Calculated properties

Crystal & Symmetry & Case & Functional & Remark & Result \\
\hline
AuNCO & Pm & - & r2SCAN+rVV10 & - & lowest photon energy hν with α ≥ 10 μm⁻¹ 1.950 eV; reflectance at 589 nm 26.16 %; n(589 nm) 2.965; extinction coefficient κ (λ = 589 nm) 0.585; n(193 nm) 1.728; extinction coefficient κ (λ = 193 nm) 1.724 \\
Ti2CoAl5 & P4/mmm & - & LDA+SOC & - & magnetic moment 0.05 μ_B/atom \\
IrAuS4 & P2/m & - & PBE0 & - & theoretical energy band gap 1.80 eV \\
rhombohedral MnCr$_{2}$SiSe$_{6}$ & #146 & - & MACE-MPA-0 (machine-learned potential) & - & wavenumber of the lowest-lying optical phonon at the Brillouin zone centre (negative if imaginary) 85.57 1/cm \\
Zr6N & P-31m & - & PBEsol & - & V/N 19.9 A^3/atom \\
orthorhombic Zr$_{3}$VO & #63 & NM calculation & r2SCAN & - & V/N 17.0 A^3/atom \\
rhombohedral ordered ScP$_{0.5}$As$_{0.5}$ & #166 & - & PBEsol & - & bulk elastic modulus 98 GPa \\
orthorhombic ordered Si$_{0.5}$Ge$_{0.4}$Sn$_{0.1}$ & #44 & +1.2% axial strain in the [001] direction & HSE06 & - & longest Si–X distance (X = first-shell neighbor) 2.553 Å; avg. transverse strain ε$_{T}$ -0.315 % \\
trigonal InSbSSe$_{2}$ & #156 & - & r2SCAN+D3(BJ) & - & V/N 25.3 A^3/atom \\
Mg3WN4 & I-42m & - & RPA@r2SCAN & doubtful: it includes the strain energy of another functional's geometry & formation energy from the elements -0.92 eV per atom \\
FeMn2S4 & C2/m & - & SevenNet-l3i5 (machine-learned potential) & - & bulk elastic modulus 99 GPa \\
rhombohedral PbOsF$_{6}$ & #166 & - & SCAN+rVV10 & doubtful: the run may have ended in a false, metastable or unconverged electronic or spin state & spin polarization near E$_{F}$ -100 %; largest on-site spin moment 1.570 μB \\
trigonal SnMo$_{3}$S$_{7}$Te & #156 & - & r2SCAN+D3(BJ) & - & V/N 19.8 A^3/atom \\
tetragonal Pu$_{3}$Cd & #99 & - & PBEsol & doubtful & largest on-site spin moment 3.877 μB \\
orthorhombic In$_{7}$P$_{3}$As$_{3}$Sb & #44 & - & r2SCAN & - & a-axis lattice constant 4.306 Å; b-axis lattice constant 4.307 Å; unit-cell parameter c 42.52 Å; D$_{calc}$ 5.236 g/cm3; average distance from each atom to its closest neighbor 2.615 Å \\
trigonal Mo$_{3}$VSe$_{3}$Te$_{5}$ & #156 & 1.5 GPa & r2SCAN+rVV10 & - & density of states within about 0.4 eV of the Fermi energy 0.146 states/eV per atom; spin polarization near E$_{F}$ 10.39 %; largest on-site spin moment 1.142 μB \\
orthorhombic Ti$_{3}$Co$_{2}$Cu$_{2}$Al & #25 & - & BLYP & - & magnetic moment 0.06 μ_B/atom \\
VMo2PtS8 & P2/m & - & PBEsol+DMFT & - & theoretical energy band gap 0.00 eV \\
trigonal BaSrAg$_{2}$P$_{2}$ & #164 & - & r2SCAN & - & theoretical energy band gap 0.39 eV \\
MoCo2Ni & I4/mmm & - & PBEsol & - & formation energy from the elements -0.05 eV per atom \\
orthorhombic BaSrHfS$_{4}$ & #65 & - & M08-HX & - & theoretical energy band gap 3.94 eV \\
tetragonal TaNbWMo & #99 & - & TM & - & theoretical energy band gap 0.00 eV \\
hexagonal CsTiI$_{3}$ & #194 & biaxial ε$_{∥}$ = -1%, (10$\bar{1}$0) plane & MACE-MPA-0 (machine-learned potential) & - & V/N 40.9 A^3/atom \\
rhombohedral Hf$_{2}$V$_{3}$Rh & #166 & biaxial ε$_{∥}$ = +1%, (0001) plane & HSE06 & - & V/N 16.2 A^3/atom \\